[PBEsol] Mg2Ir6B (space group Fm-3m), wavelength: 633, thickness: 10: minimum plasma energy over polarizations = 4.43 eV, principal plasma energy ratio ħω_p,mid/ħω_p,max = 1, R(633 nm) = 65 %, plasmonic figure of merit −ε′/ε″ at 633 nm = 0.39, CIELAB L* = 83, color coordinate a* = -1